crystal  space group  case  functional  result
(211) cubic Lu5Cu3O12 surface  I2_13  -  r2SCAN+U  surface energy 1.0 J/m2
monoclinic Tl4TiO4  P2_1/c  -  r²SCAN  density 7.19 g/cm³; energy above competing phases 4 meV/atom; cohesive energy 4.31 eV/atom
monoclinic Pt2TeSe4  C2/m  no spin  r2SCAN+rVV10  density 8.72 g/cm³; cohesive energy 4.01 eV/atom; states at Fermi level 0.096 per eV per atom
tetragonal CaAu3BiF2  P4mm  -  r²SCAN  volume 18 Å³/atom